First-principles data

A freestanding 0.92-nm-thick (100)-oriented thin film of N1 Zr1 (Fm-3m) (thickness of 4 atomic planes) was studied in PBEsol on rescaled r²SCAN geometries, where its density of states at the Fermi level equals 0.411 states/(eV atom).

Within optB88-vdW//r²SCAN+rVV10, tricarbonyl(trimethylenemethane)ruthenium adsorbed on a full inhibitor layer of iodoethane (bound by EtI → C2H4* + I* + ½ H2; 2.5 per nm²) on clean Ru(0001) surface (surface cell area 1.57 nm²) (remark: not checked against measurements) is found to have a molecular adsorption energy (negative if bound) of -0.72 eV.

O trapped at a vacancy of Al in IrAl (Pm-3m) (O next to 4 Al and 1 Ir, one Ir atom moved from its own site to a site of Al) was studied in RPBE on rescaled r²SCAN geometries (remark: not checked against measurements; the real crystal is probably full of vacancies, unlike this ideal one), where its binding energy of interstitial O to the vacancy (positive if they attract, without zero-point energy) equals 0.53 eV and its binding energy of interstitial O to the vacancy (positive if they attract, with zero-point energy from r2SCAN) equals 0.57 eV.

Within r²SCAN+rVV10 on rescaled rev-vdW-DF2 geometries, atomic Cl on the stepped Mo(321) surface (1.8 Cl atoms/nm², most stable site) (remark: the same calculation in rev-vdW-DF2 missed its lab check on pure metals) is found to have an adsorption energy (Cl taken from gaseous HCl minus ½ H2, negative if exothermic) of -2.58 eV.